Compound & Space group & Case & Theory & Calculated band gap [eV] \\
\hline
GaAl2BN4 & Pmm2 & - & HSE06@PBE & 3.93 \\
MoReS2Se2 & Pm & +2.4% biaxial strain in the (001) plane, other dimensions held & DFT-PBE & 0.00 \\